Simulation summary

Q: What does r2SCAN+D3(BJ)-ATM give for TiV5W2 (I4/mmm)?
A: The density of states within about 0.4 eV of the Fermi energy is 1.340 states/eV per atom.

Q: What does DFT (r2SCAN) give for a neutral vacancy on the lithium sublattice (V_Li) (site 2 of 2) in Cs2Li2Se4Zr (C222) (pure-element reservoirs, 36-atom supercell)?
A: The ΔEf is 3.33 eV.

Task: estimate the DFT (r2SCAN) result for NbPdV7 (Imm2).
Answer: V/N 13.9 Å3/atom

Q: What does DFT (r2SCAN) give for a (100) film of Ca2Au2Zn (about 11 Å thick (on the ordered crystal's own axes)) (remark: doubtful)?
A: The density of states within about 0.2 eV of the Fermi energy is 0.434 states/eV per atom.